Calculated properties

Compound, Space group, Case, Theory, Remark, Result
Y-Rh-Au compound Y2Rh3Au, R-3m, "palladium replacing gold (Pd_Au), 1 out of 4", LDA, doubtful: it includes the strain energy of another functional's geometry, energy of substitution -0.27 eV
Rh-Ni compound RhNi, I41/amd, "(100) surface, thickness t = 5.4 Å", LDA, doubtful, E_vac − EF 5.33 eV
Ga6P2AsSb3, P1, "neutral Ga vacancy (site 3 of 6), 24-atom cell, from the pure elements", r²SCAN, doubtful, energy of formation 2.75 eV
Zn4S3Te, P-4m2, -, r²SCAN, -, lattice parameter a 3.957 Å; cell parameter along the c axis 11.05 Å
Mn-Ir-Al compound Mn2IrAl, F-43m, "neutral manganese-on-iridium antisite defect (Mn_Ir), 32-atom supercell", r²SCAN+rVV10, -, average DOS within approximately ±0.4 eV of the Fermi level 0.388 states/eV per atom; spin polarisation near the Fermi level -4.61 %; total magnetic moment per cell 64.7 μB; highest spin magnetic moment among all atomic sites 3.965 μB
Hf4CuSi (hafnium copper silicide), P4/mcc, -, r²SCAN, -, lattice parameter a 6.554 Å; cell parameter along the c axis 5.175 Å
Cd2HgSeTe2, P3m1, "neutral missing mercury atom (v_Hg) (site 1 of 2), 36-atom supercell", r²SCAN0, -, calculated largest energy gap near the Fermi level 0.553 eV; calculated energy of the lowest unoccupied state relative to the highest occupied state 0.000 eV; highest spin magnetic moment among all atomic sites 0.081 μB
Mg-Cu-Zn compound MgCu2Zn10, P-1, "cobalt replacing copper (Co_Cu) (site 2 of 2), 1 out of 4", r²SCAN+rVV10, -, average DOS within approximately ±0.4 eV of the Fermi level 0.294 states/eV per atom